{"formula": "tetragonal Y₄N₃", "sg": "I4/mmm, tetragonal", "xc": "SOGGA", "electronic density of states near the Fermi level (within about 0.2 eV) [states/eV per atom]": 0.355}
{"formula": "K2Mn3S4", "sg": "P2/c", "case": "neutral K vacancy (site 2 of 2), 36-atom cell", "xc": "r2SCAN+rVV10", "remark": "not the ground state", "net spin magnetisation per cell [Bohr magnetons]": 59, "largest on-site spin moment [Bohr magnetons]": 4.339}
{"formula": "cubic InCu₄Gd", "sg": "F-43m, cubic", "case": "Hf-on-Gd substitution, 1 in every 4 substituted", "xc": "r2SCAN", "reflectivity R(λ = 589 nm) [%]": 68.43, "n at 589 nm": 3.039, "extinction coefficient k at 589 nm": 4.710, "n at 193 nm": 0.987, "extinction coefficient k at 193 nm": 2.130}
{"formula": "rhombohedral Ni₂FeMn(11-20) surface", "sg": "R3m, rhombohedral", "case": "thickness t = 3.7 Å", "xc": "PBEsol", "total magnetic moment per atom [μB/atom]": 1.89}